NaCaMn2H2P3O12 (C2/c), 300 K by r2SCAN+U -> phonon thermal conductivity (κ_ph) 2.4 W/mK, monoisotopic lattice thermal conductivity 2.4 W/mK, lattice thermal conductivity κ_L for 100 nm grains 2.0 W/mK, lattice thermal diffusivity 1.0 mm²/s, volumetric heat capacity at constant volume 2.33 MJ/(m³ K), specific-heat-weighted anharmonic phonon linewidth in percent of frequency 2.9
inverse perovskite Sr3GeO (Pnma), 300 K by r2SCAN+rVV10 -> phonon thermal conductivity along the a axis 2.0 W/mK, lattice contribution to the b-axis thermal conductivity 2.0 W/mK, c-axis phonon thermal conductivity k_ph 2.0 W/mK
gold monosulfide (C2/m), 600 K by r2SCAN+rVV10 -> phonon thermal conductivity along the a axis 1.2 W/mK, lattice contribution to the b-axis thermal conductivity 12 W/mK, c-axis phonon thermal conductivity k_ph 4.6 W/mK
SrMn(PO4)2 (P-3), at 300 K by r2SCAN+U -> phonon thermal conductivity along the a axis 3.3 W/mK, lattice contribution to the b-axis thermal conductivity 3.3 W/mK, c-axis phonon thermal conductivity k_ph 1.7 W/mK
CuKSe (P63/mmc), 300 K by r2SCAN -> phonon thermal conductivity along the a axis 3.5 W/mK, lattice contribution to the b-axis thermal conductivity 3.5 W/mK, c-axis phonon thermal conductivity k_ph 1.5 W/mK
ZrSeS (P3m1), 300 K by r2SCAN+rVV10 -> phonon thermal conductivity (κ_ph) 9.4 W/mK, monoisotopic lattice thermal conductivity 9.6 W/mK, lattice thermal conductivity κ_L for 100 nm grains 5.2 W/mK, lattice thermal diffusivity 5.9 mm²/s, volumetric heat capacity at constant volume 1.59 MJ/(m³ K), specific-heat-weighted anharmonic phonon linewidth in percent of frequency 2.4
MgVO5As (P212121), 300 K by r2SCAN -> phonon thermal conductivity (κ_ph) 1.6 W/mK, monoisotopic lattice thermal conductivity 1.6 W/mK, lattice thermal conductivity κ_L for 100 nm grains 1.5 W/mK, lattice thermal diffusivity 0.68 mm²/s, volumetric heat capacity at constant volume 2.36 MJ/(m³ K), specific-heat-weighted anharmonic phonon linewidth in percent of frequency 3.4
InBa3Se4Br (I4/mcm), 300 K by r2SCAN+rVV10 -> phonon thermal conductivity along the a axis 0.52 W/mK, lattice contribution to the b-axis thermal conductivity 0.52 W/mK, c-axis phonon thermal conductivity k_ph 0.53 W/mK
Sc2Se2S (Immm), 300 K by r2SCAN -> phonon thermal conductivity (κ_ph) 9.0 W/mK, monoisotopic lattice thermal conductivity 9.1 W/mK, lattice thermal conductivity κ_L for 100 nm grains 5.6 W/mK, lattice thermal diffusivity 5.4 mm²/s, volumetric heat capacity at constant volume 1.66 MJ/(m³ K), specific-heat-weighted anharmonic phonon linewidth in percent of frequency 1.5
MgB12C2 (C2/c), 600 K by r2SCAN -> phonon thermal conductivity along the a axis 21 W/mK, lattice contribution to the b-axis thermal conductivity 16 W/mK, c-axis phonon thermal conductivity k_ph 20 W/mK
NbCl4 (C2/m), at 600 K by r2SCAN+rVV10 -> lattice contribution to the b-axis thermal conductivity 3.0 W/mK
TaSr2Na3O6 (C2/m), 600 K by r2SCAN -> phonon thermal conductivity (κ_ph) 2.3 W/mK, monoisotopic lattice thermal conductivity 2.3 W/mK, lattice thermal conductivity κ_L for 100 nm grains 1.8 W/mK, lattice thermal diffusivity 0.84 mm²/s, volumetric heat capacity at constant volume 2.76 MJ/(m³ K), specific-heat-weighted anharmonic phonon linewidth in percent of frequency 7.6
Ti2Al2BaO8 (P-3), 300 K by r2SCAN -> phonon thermal conductivity along the a axis 4.3 W/mK, lattice contribution to the b-axis thermal conductivity 4.3 W/mK, c-axis phonon thermal conductivity k_ph 2.4 W/mK
V2SnCaO8 (C2/m), 600 K by r2SCAN -> phonon thermal conductivity (κ_ph) 2.5 W/mK, monoisotopic lattice thermal conductivity 2.5 W/mK, lattice thermal conductivity κ_L for 100 nm grains 2.2 W/mK, lattice thermal diffusivity 0.95 mm²/s, volumetric heat capacity at constant volume 2.65 MJ/(m³ K), specific-heat-weighted anharmonic phonon linewidth in percent of frequency 4.8
InScY2S6 (R3), 300 K by r2SCAN -> phonon thermal conductivity (κ_ph) 2.4 W/mK, monoisotopic lattice thermal conductivity 2.4 W/mK, lattice thermal conductivity κ_L for 100 nm grains 1.6 W/mK, lattice thermal diffusivity 1.5 mm²/s, volumetric heat capacity at constant volume 1.62 MJ/(m³ K), specific-heat-weighted anharmonic phonon linewidth in percent of frequency 2.7
SnP2S6 (R3), at 600 K by r2SCAN+rVV10 -> phonon thermal conductivity along the a axis 3.5 W/mK, lattice contribution to the b-axis thermal conductivity 3.5 W/mK, c-axis phonon thermal conductivity k_ph 0.75 W/mK